Calculated properties

| compound | case | theory | remark | net Rh growth per cycle at 200 °C [atoms/nm²] |
|---|---|---|---|---|
| thermal ALD of rhodium on Rh(100) with [RhCl(PF₃)₂]2 as the precursor and SiH₄ as the co-reactant | doses: 10 Pa for 2 s then 100 Pa for 10 s, with 5 s purges | a mean-field microkinetic model on rev-vdW-DF2 (worse than guessing on published processes) | this model missed its lab check; some by-products' volatility is assumed; by-products leave only because the model's crowding weakens their binding; unlimited, CVD-like growth from an endless supply of gas, with solid Rh2Si favoured; growth counts as unlimited only by its amount, and may be saturated | 30 |